DD-RSH-CAM run on 4H-SiC (space group P63mc), Ca on Si's site, on the 2a site with 4 C neighbours at a mean 1.88 Å (remark: a further charge may be stable) finished: lowest stable defect charge state = -2 e
LAK + Boltzmann transport with a constant mean free path run on Hg3Zr (space group No. 221), r2SCAN-relaxed structure (remark: the same calculation in r2SCAN missed its lab check; the lattice has imaginary phonons at 295 K in one or more functionals; the mean Hall coefficient's sign depends on the scattering that is assumed) finished: 295 K ordinary Hall coeff. (low field, − for electrons, + for holes) = 1.81 ×10⁻¹⁰ m³/C
CCSD(T)//ωB97X-D3(BJ) run on gaseous CoOI2, name: diiodooxocobalt (remark: not checked against measurements; a ground state's spin is unsure) finished: vertical ionization potential = 8.81 eV, first adiabatic ionization energy (cation relaxes to a rearranged structure) = 8.49 eV, electron affinity (adiabatic) = 4.75 eV
DFT (r2SCAN) run on low-density a-InGaZnO4 model with ρ = 5.53 g·cm⁻³, Ga atom (bonded to 4 O; 3.66 Å from the defect) (the higher in shift of 2 such) at an O vacancy holding one H (charge +1; as H on metal; the missing O was bonded to 3 Ga and 1 Zn; nearest metals Ga at 2.1 Å, Zn at 2.2 Å, Ga at 2.4 Å, Ga at 2.5 Å and Ga at 3.1 Å) (remark: not checked against measurements; a learned potential made the glass; the structure isn't a minimum in HSE06; without the cell's charged background, about 0.2 eV higher per unit of positive charge; with the core hole its sign may differ) finished: initial-state Ga 1s core-level shift (CLS) from the mean Ga binding energy in the defect-free film = -0.02 eV, initial-state chemical shift of the Ga 1s XPS binding energy from the same atom's defect-free value = 0.20 eV
RPBE run on aluminum (Al) (space group No. 225), shear plane (001), shear direction [110], remaining stresses zero finished: true shear stress at a shear strain of 1.4% = 0.45 GPa, true shear stress at a shear strain of 3.5% = 1.11 GPa, true shear stress at a shear strain of 7% = 2.19 GPa, true shear stress at a shear strain of 10.5% = 3.16 GPa, true shear stress at a shear strain of 14% = 3.92 GPa, true shear stress at a shear strain of 17.5% = 4.47 GPa
rev-vdW-DF2 run on a layer of atomic O on the Al/Ir-terminated IrAl(110) surface, 9.8 O atoms/nm² (remark: this method missed its lab check on pure metals) finished: mean adsorption energy per O atom (O taken from gaseous H2O minus H2, negative if exothermic) = -0.47 eV
DFT (r2SCAN) run on amorphous In-Zn oxide (In:Zn = 2:1), O atom (bonded to 4 In; 3.91 Å from the defect) at an O vacancy (charge +2; the missing O was bonded to 3 In; nearest metals In at 2.2 Å, In at 2.2 Å, In at 2.8 Å, In at 3.3 Å and In at 3.6 Å) (remark: such values missed their lab check; a learned potential made the glass; includes a lasting rearrangement of the glass) finished: C_Q (e²qQ/h) of ¹⁷O = 1.37 MHz, quadrupole asymmetry parameter η = 0.68
DFT-PBEsol run on bare Cu(111), band of the N-C stretch of C bonded to two C and N (mixed with the skeletal bend at C bonded to two C and N; C-C stretch of CH bonded to two C; one mode per cell) at the reacting site after the step aniline → NHPh* + H* (aniline dissociates at a bond to H), 0.9 nm² cell (remark: the product may have lower forms) finished: average length of the stretching bonds = 1.404 angstrom
PBEsol on HSE06 geometries run on beta-Ga2O3 (space group C2/m), W on Ga's site, charge +2, spin 1/2, on the Ga site with 6 O at a mean 2.00 Å, about Cs symmetry, nucleus: O with 2 Ga at 1.89 to 2.04 Å and 1 W at 1.93 Å, 1.93 Å from the atom with the most spin, mean of 2 alike (remark: the sign means little, as η is near 1) finished: CQ(¹⁷O) = 2.23 MHz
HSE06+rVV10 on r2SCAN+rVV10 geometries run on one K atom on free-standing monolayer 1H-WS2 with two S vacancies, one in each face and as close as they can be (remark: not checked against measurements) finished: permeation barrier across the sheet, referenced to the landing site = 9.05 eV
optB88-vdW//rev-vdW-DF2 run on loss of CH3 from Al(CH3)3* to give Al(CH3)2* + CH3* on Al-terminated θ-CuAl2(001) already covered by 4.1 CH3 per nm², slab area 1.46 × 10⁻¹⁴ cm² per cell (remark: the same calculation in rev-vdW-DF2 missed its lab check on clean surfaces' barriers; the saddle has no imaginary mode on a rigid slab; the surface itself rearranges) finished: apparent activation barrier, referenced to the gas-phase reactant = -0.69 eV, coverage-induced shift of the transition-state energy from its clean-surface value, both relative to the gas phase = 0.11 eV
RPBE//rev-vdW-DF2 run on elementary step CH3OH* + F* → CH3O* + HF* on Mo(111) (remark: not checked against measurements) finished: surface reaction energy ΔE, each adsorbate in its own cell = 0.62 eV
r2SCAN+rVV10 with PBEsol's Born charges and ε∞ run on oxygen-deficient Nd-doped rutile TiO2 (2 Ti-site Nd and 1 O vacancy in 8 f.u.), lowest-energy configuration found, relaxed to zero stress, space group P1, ideal rutile axes with a ≤ b, single domain at 0 K and constant strain (remark: this method missed its lab check; the rutile cell is partly reconstructed; undoped rutile TiO2 comes out much too soft) finished: average static dielectric constant = 22.7, static dielectric constant along a = 21.6, static dielectric tensor component εbb = 22.7, static dielectric constant along c = 23.8
harmonic transition-state theory on r2SCAN+rVV10//rev-vdW-DF2 run on reaction Co(iPr-dad)* → Co(CH3CH(CH3)NCHCHNC(CH3)CH3)* + H* on Al/Co-terminated CoAl(110), iPr-dad: 1,4-diisopropyl-1,4-diazabutadiene (remark: the same calculation in rev-vdW-DF2 missed its lab check on barriers; the energy of spin polarization is rev-vdW-DF2's; the slab's lower magnetic state isn't used) finished: log10 kf(200 °C) in s⁻¹ = 12.7, log10 kf(300 °C) in s⁻¹ = 12.8, log10 kf(400 °C) in s⁻¹ = 12.8, log10 of the reverse rate constant in s⁻¹ at 300 °C, per site at unit coverages = 7.8
RPBE-D3//r2SCAN+rVV10 run on W(NtBu)2(NMe2)2 adsorbed on a free monolayer of h-BN, molecularly adsorbed at 0.74 per nm² (remark: not checked against measurements) finished: Ead (negative values indicate attraction to the surface) = -0.78 eV
LAK on r2SCAN geometries run on amorphous gallium zinc oxide with an atomic Ga:Zn ratio of 1:2, H atom (neighbours Zn at 1.81 Å (which has 4 O); nearest O at 2.17 and 2.25 Å) with the most spin in its sphere at interstitial H (charge 0; as H on metal; nearest metals Zn at 1.8 Å, Zn at 2.3 Å, Zn at 2.4 Å, Ga at 2.7 Å and Ga at 2.8 Å) (remark: a learned potential made the glass; the structure isn't a minimum in HSE06; this form is never the stable one in HSE06) finished: Fermi contact term of the ¹H hyperfine interaction = 1007 MHz, smallest-magnitude principal value of the ¹H hyperfine tensor = 1001 MHz, principal value of A(¹H) with the second-largest magnitude = 1009 MHz, largest-magnitude principal value of the ¹H hyperfine tensor = 1012 MHz
DFT (r2SCAN) run on layered hexagonal (held flat) AlN with Ca on 8.33% of the cation sites and Si on 8.33% of the cation sites, clamped to the wurtzite phase's (0001) plane at -2% biaxial strain, one quasi-random Al40Ca4Si4N48 cell (remark: not checked against measurements) finished: energy relative to the wurtzite film = 630.3 meV per formula unit
harmonic transition-state theory on optB88-vdW//rev-vdW-DF2 run on the reaction Al(iPr-amd)(C2H5)* → Al(iPr-amd)* + C2H5* on Al/Ni-terminated NiAl(110), iPr-amd: N,N'-diisopropylacetamidinate (remark: the same calculation in rev-vdW-DF2 missed its lab check on barriers) finished: log10 kf(200 °C) in s⁻¹ = 6.5, log10 kf(300 °C) in s⁻¹ = 7.8, log10 kf(400 °C) in s⁻¹ = 8.7, log10 of the reverse rate constant in s⁻¹ at 300 °C, per site at unit coverages = 9.3
scalar-relativistic r2SCAN run on an isolated pair of neutral Ca and Nb atoms, lowest electronic state found, the interaction energy over the bare nuclei's repulsion (remark: not checked against measurements) finished: interatomic screening function at 1.2 Å separation = 0.00539, interatomic screening function at 1.3 Å separation = 0.00385, interatomic screening function at 1.4 Å separation = 0.00270, interatomic screening function at 1.5 Å separation = 0.00185, interatomic screening function at 1.6 Å separation = 0.00125, interatomic screening function at 1.8 Å separation = 0.000535
LAK on r2SCAN geometries run on amorphous gallium zinc oxide with an atomic Ga:Zn ratio of 1:5, O atom (bonded to 2 Ga and 2 Zn at 1.93 to 2.12 Å), defect-free, melt-quenched sample 2 (remark: such values missed their lab check; a learned potential made the glass) finished: C_Q (e²qQ/h) of ¹⁷O = 2.37 MHz
harmonic transition-state theory on rev-vdW-DF2 run on CH3C(CH2)N_ad → CH3CCH2_ad + N_ad on TaN(10-11) (ε phase, N termination) (remark: this method missed its lab check on barriers) finished: log10 kf(200 °C) in s⁻¹ = -3.2, log10 kf(300 °C) in s⁻¹ = -0.3, log10 kf(400 °C) in s⁻¹ = 1.8, log10 of the reverse rate constant in s⁻¹ at 300 °C, per site at unit coverages = -2.3
HSE06-D3//r2SCAN+rVV10 run on hexafluoroacetylacetone (enol) adsorbed on hydroxylated α-Al2O3(0001), with 15.3 bridging OH per nm², coverage 0.73 per nm², reacted: split into C5HO2F6 (unbound) and H (on O), 1 O-H bond opened (remark: not checked against measurements; other products may be lower) finished: energy change on reactive adsorption of the gas-phase molecule (negative if exothermic) = -1.19 eV
r2SCAN+rVV10//PBE0-D3(BJ) run on the gas-phase reaction AlHBr2 → AlBr2 + H (remark: not checked against measurements) finished: enthalpy change for the reaction at 298 K = 326.5 kJ/mol
r2SCAN+rVV10 run on substrate-free HfO2 film with a thickness of 16 cation layers, cut parallel to the (110) plane of the polar Pca21 crystal, bare slab, polar direction along c (remark: not checked against measurements; the k-mesh can miss a band edge) finished: IP (average of both sides) = 5.84 eV, EA (average of both surfaces) = 1.60 eV, calculated bandgap (counting any surface states) = 4.25 eV
HSE06 ΔSCF on r2SCAN+rVV10 geometries run on OH-terminated amorphous SiO2 (4.1 OH nm⁻²), surface O atom (bonded to N of the adsorbate; 0.3 Å above the adsorbate-free surface's top heavy atom) beside reacted NF3 (split into FNO (with O from the slab, with no bond to the surface) and 2 × F (on Si)), adsorbed at a surface density of 0.69 × 10¹⁴ per cm² (remark: its lab check passed, but had no case like this; one small patch, and a learned potential made the glass; the surface is metastable, as it has a lower form; other products may be lower; less sure, as electrons probably drifted into a level that the hole pulls down) finished: O 1s XPS peak position on a binding-energy scale zeroed at the adsorbate-free surface's vacuum level and calibrated with one measured line = 543.03 eV, oxygen 1s core-electron binding energy shift (ΔCEBE) from the same level in the substrate = 4.86 eV
ωB97M-V//ωB97X-D3(BJ) run on gas-phase reaction e + ReO2(NH2) → ReO(NH2) + O⁺ + 2e (remark: not checked against measurements) finished: minimum energy thermochemically required for the reaction at 0 K = 20.84 eV
DFT (r2SCAN) run on wurtzite AlN with La on 16.7% of the cation sites, stress-free, one quasi-random Al40La8N48 cell (remark: the same calculation in r2SCAN+rVV10 missed its lab check) finished: ion-clamped dielectric constant perpendicular to c = 5.10, ε∞,∥ = 5.22
B3LYP-D4/C-PCM run on the third intermediate in the aqueous cleavage of the Ti-O bond of Ti(OH)3-OTi(OH)3 (a cluster model of TiO2) by two HF, 3 further explicit waters, etchant at 1 mol/L, its parts already together, a path on which the metal first binds the new group; at this point: with the bond whole and a new group other than water on the metal finished: distance between the central Ti and the leaving O = 1.779 angstrom
one-shot HSE06 on r2SCAN+rVV10 orbitals and geometries run on a free-standing (112) film of 6 cation layers cut from anatase (I41/amd) TiO2, with 1 × (O replaced by 2 Cl) on each face per 29 Å² cell (remark: not checked against measurements; one-shot gaps come out too wide in this compound; the k-mesh can miss a band edge) finished: EA (average of both surfaces) = 5.15 eV, calculated bandgap (counting any surface states) = 3.47 eV
RPBE//rev-vdW-DF2 run on CoH(PF3)* → CoH* + PF3* on Si-terminated CoSi2(111) (remark: the barrier may be too low, as DFT didn't follow the whole path) finished: activation barrier relative to the adsorbed reactant = 1.36 eV
r2SCAN-D4//ωB97X-D3(BJ) run on gaseous RuF(CO)⁺, triplet, cation of: carbonylfluororuthenium (remark: a ground state's spin is unsure) finished: electronic energy of the quintet relative to the triplet = 0.27 eV
r2SCAN+rVV10//rev-vdW-DF2 run on reaction Mo(NH2)Cp2* → Mo(NH2)(Cp)* + (Cp)* on Mo/N-terminated β-Mo2N(001) (remark: this method puts whole depositions too far uphill) finished: surface reaction energy ΔE, each adsorbate in its own cell = -0.70 eV